With DFT-HSE06, we obtain for the (11-20) surface of La2PdCuGe2 (space group P-6m2) (4.3 Å film) a work function of 3.87 eV.
Calculations on a (001) slab of B-Ta₂O₅ (t_film = 5.4 Å) with DFT-PBEsol yield an EA of 4.89 eV. As measured, Ta2O5 (phase not stated) has an electron affinity of 3.3 eV.
Calculations on AgCuAl3 (space group P-3m1) with EAM (force field) yield a lowest q = 0 optical phonon frequency ν_opt (minus sign if imaginary) of -25.92 cm⁻¹.
Calculations on a (110) slab of Tl₂Cu₂GeTe₄ (space group Fmm2) (t_film = 12.4 Å) with DFT-r2SCAN yield an EA of 4.27 eV.
With DFT-PBEsol, we obtain for neutral antisite silicon on the cobalt sublattice (next to 2 Si and 6 V) in VCoSi (space group R3̄m) (24-site supercell, all Δμ = 0 relative to the elemental phases) an E_form of 0.43 eV.
With DFT-r2SCAN, we obtain for MnAl (space group Pmma) a N(E) within ~0.4 eV of EF of 0.538 states/eV per atom, a near-EF spin polarization of -37.39 % and a largest local spin magnetic moment μ_spin of 2.987 Bohr magnetons. When MnAl (τ, P4/mmm) is measured, the ordered moment is 1.94 μB (for Mn).
With BLYP, we obtain for KLiCdO2 (space group C2/m) an average volume per atom of 16.6 Å³ per atom.
Calculations on a (100) surface slab of BaAu₂InSn (approximately 9 Å thick, with Pd on the outermost Au sites) with DFT (LDA) (remark: doubtful) yield a N(E) within ~0.2 eV of EF of 0.724 states/eV per atom.
Calculations on a (101̄0) slab of Sr₃PdSn₃Bi₂ (space group P6̄2m) (t_film = 7.1 Å) with DFT-PBEsol yield a N(E) within ~0.2 eV of EF of 0.280 states/eV per atom.
Calculations on Co substituting for Cu in Mg4La2PtCu (space group Amm2) (1 in 4) with DFT-HSE06 yield a N(E) within ~0.4 eV of EF of 0.455 states/eV per atom.
With SOGGA11, we obtain for W₅CrN₆ (space group P3m1) a N(E) within ~0.4 eV of EF of 0.650 states/eV per atom, a near-EF spin polarization of 4.87 % and a largest local spin magnetic moment μ_spin of 1.687 Bohr magnetons.
With WC, we obtain for a (100) slab of Rb₂AgAuH₆ (space group I4/mmm) (t_film = 5.8 Å) an E_vac − E_VBM of 4.93 eV.